{"compound": "Na3Y3HfS8", "space_group": "R-3m", "method": "r2SCAN meta-GGA", "elastic constant C11 [GPa]": 114, "elastic constant C12 [GPa]": 28.0, "elastic constant C13 [GPa]": 20.2, "elastic constant C33 [GPa]": 56.6, "elastic constant C44 [GPa]": 22.0, "elastic constant C14 [GPa]": -4.1}